Calculated properties

Compound, Case, Method, Remark, "Lowest resonant phonon-scattering frequency, sharp or broad, from the scattering phase shifts [THz]"
diamond (C), "substitutional In (InC), charge -1", HSE06 (partly with r2SCAN force constants) + T-matrix, "not checked against measurements; from a small supercell, whose images affect the defect strongly", 6.3